Task: estimate the HSE06 on r²SCAN+rVV10 geometries result for a vacuum-separated Hf₀.₅Zr₀.₅O₂ (001) slab containing 3 cation planes and constructed from the non-centrosymmetric orthorhombic structure (space group Pca2_1) (P ∥ c, alt. Hf/Zr planes, 1×2 cell, 1 O²⁻ per 53 Å² relocated from (−) face to (+) face) (remark: not checked against measurements; it may have no barrier to the lower form; only metastable).
Answer: surface formation energy (mean of both faces) 1.84 J/m², excess energy over the monoclinic bulk crystal (space group P21/c) 1081.3 meV per cation and vacuum level step across the film (positive-polarization side minus negative-polarization side) 0.83 eV

Task: estimate the LDA on r²SCAN+rVV10 geometries result for an unsupported 6-cation-layer HfO₂ (001) slab cleaved from the tetragonal P42/nmc phase (indexed with a = 3.6 Å, b = 3.6 Å, c = 5.2 Å, coverage of 4 H₂O per 25 Å² on each surface) (remark: the same calculation in r2SCAN+rVV10 missed its lab check; it may have no barrier to the lower form; only metastable).
Answer: surface formation energy (mean of both faces, relative to the crystal and free H2O at 0 K) -1.78 J/m²